Calculated properties

Q: What does vdW-DF2 give for ordered PbS0.4Se0.6 (I4/mmm)?
A: The formation energy from the elements is -0.68 eV per atom.

Task: estimate the HSE06+BSE result for Al2SrB2O7 (R32) (at the lattice parameters of CaAl2B2O7).
Answer: E_B of the lowest-lying direct exciton 1.183 eV, spectral position of the lowest-energy bright exciton 5.452 eV and 589 nm refractive index with excitonic contributions included 1.640

Task: estimate the optB88-vdW result for Pd3V (Pm-3m) (+0.8% (111) biaxial strain) (remark: not the ground state; doubtful).
Answer: magnetization M 0.32 Bohr magnetons per atom

Task: estimate the optB86b-vdW result for Pd3TiSc2 (P2/m).
Answer: computed VBM–CBM gap 0.00 eV

Task: estimate the LDA result for WMoPt2 (P4/mmm) (remark: without LO-TO splitting).
Answer: highest-frequency Γ mode without LO–TO splitting 226 1/cm

Task: estimate the PBEsol result for La2S2HF (P-6m2).
Answer: electron effective mass 0.43 m₀

Task: estimate the r2SCAN result for CuAu2AsS4 (I-42m).
Answer: lowest optical-branch frequency at the BZ center (negative for an imaginary mode) -59.76 1/cm

Task: estimate the evGW0@r²SCAN result for BeCdSe2 (I-42d).
Answer: computed VBM–CBM gap 3.23 eV

Task: estimate the HSE06 result for gallium monoxide (Immm).
Answer: computed direct band gap 3.074 eV

Task: estimate the r2SCAN result for GaBiSc2O (P4/mmm).
Answer: D(E) averaged from about 0.4 eV below to about 0.4 eV above E_F 0.636 states/eV per atom and highest Γ-point phonon frequency of the simulation cell 462.7 1/cm

Q: What does HSE06 give for HgZn4MgSe4Te2 (Cm) (remark: doubtful: it includes the strain energy of another functional's geometry)?
A: The excess enthalpy over a mechanical mixture of P31m MgZn5Se4Te2 and P31m MgHg5Se4Te2 is 6.130 meV per atom.

Task: estimate the PBEsol+DMFT result for AlMo (Cmcm).
Answer: highest long-lived on-site d-electron moment in the paramagnetic (PM) phase 0.187 Bohr magnetons, largest instantaneous d-shell moment m_inst 1.782 Bohr magnetons and mass enhancement factor 1.162

Task: estimate the PBEsol result for Cu2SiTe3 (Imm2).
Answer: V/N 25.4 Å3/atom

Task: estimate the r²SCAN+rVV10 result for CoGaK2O4 (Pm) (at the lattice parameters of K2AuCoO4).
Answer: computed VBM–CBM gap 1.66 eV

Q: What does r2SCAN give for Zn2Si (R-3m)?
A: The density is 5.444 g cm⁻³, the mean nearest-neighbour (NN) spacing is 2.549 Å, the lattice parameter along the a axis is 4.509 Å, the length of lattice vector c is 16.51 Å and the average Zn-site bond length (first coordination sphere) is 2.958 Å.

Task: estimate the WC result for RbNbF3 (Pm-3m) (on the lattice of RbVF3) (remark: doubtful: a missing or small moment may come from starting with too little spin, or none).
Answer: D(E) averaged from about 0.4 eV below to about 0.4 eV above E_F 0.831 states/eV per atom

Q: What does GFN1-xTB (tight binding) give for Al3GaAs2PSb (Pm) (-0.5% (001) biaxial strain)?
A: The energy relative to the unstrained structure is 0.458 meV per atom and the average of the two in-plane principal stresses (tension taken as positive) is -0.652 GPa.

Q: What does PET-OMAD-S (machine-learned potential) give for Cs4Pt2S2TeSe (Cm)?
A: The V/N is 31.0 Å3/atom.

Task: estimate the PBEsol result for BaCaO2 (Pmma).
Answer: V/N 17.1 Å3/atom

Task: estimate the PBEsol result for MoTiCN (P31m) (at the lattice parameters of HfMoCN).
Answer: electron-phonon resistivity at 300 K 118.9 μΩ-cm

Task: estimate the PBEsol result for Pd2Cl5F3 (Cm) (-3.6% (001) biaxial strain) (remark: without LO-TO splitting).
Answer: highest-frequency Γ mode without LO–TO splitting 614 1/cm

Task: estimate the HSE06 result for Al2GaSb3 (I-4m2) (pressurized to 0.5 GPa).
Answer: V/N 29.0 Å3/atom

Task: estimate the PBEsol result for Al2AsSb (P-4m2).
Answer: density 4.000 g cm⁻³, mean nearest-neighbour (NN) spacing 2.535 Å, lattice parameter along the a axis 4.190 Å, length of lattice vector c 5.926 Å and mean bond length between the Al site and its 4 nearest neighbours 2.568 Å

Q: What does vdW-DF-C09 give for Ga4In3Sb7 (R3m) (remark: doubtful: it includes the strain energy of another functional's geometry)?
A: The formation energy from the elements is -0.06 eV per atom.